HSE06 predicts that a nanosheet of 2H-SSeW (2L) (remark: doubtful) has an IP of 4.72 eV.